formula; symmetry; system; functional; remark; result
BiCs₂F₆K; I4/m; -; r2SCAN+rVV10; -; calculated band gap 5.42 eV
Mn₂Si₂Th; I4/mmm; -; r²SCAN; -; "density 7.49 g/cm³; energy above competing phases -104 meV/atom; cohesive energy 4.98 eV/atom; states at Fermi level 0.36 per eV per atom"
Ni₁₁Ti₅; Amm2; -; r²SCAN; -; "density 7.74 g/cm³; energy above competing phases 58 meV/atom; cohesive energy 5.05 eV/atom; states at Fermi level 0.73 per eV per atom"
Bi₃F₂HO₄; P1; treated as non-magnetic; r²SCAN; -; formation energy -1.56 eV per atom
F₁₂Li₂Mn₃; C2; -; PBE; -; calculated least direct gap 0.44 eV
CuMnO3; Cm; -; r²SCAN; -; "density 6.01 g/cm³; energy above competing phases 80 meV/atom; cohesive energy 4.56 eV/atom"
CoF₃Na; R3c; -; r2SCAN+U; -; "lead of parallel spins with both orders on one structure -28.7 meV per magnetic atom; change of the lead of parallel spins for each 1% more volume 0.53 meV per magnetic atom; excess volume of parallel spins over the opposed order 0.18 %; size of the moments with parallel spins over that in the opposed order 1.01"
CoLiMnO₄; P4₁22; -; r2SCAN+U; the magnetic order is undecided; "largest atomic moment 2.65 μB; magnetisation 0.54 T; lead of parallel spins over the best other order 0.0 meV per magnetic atom"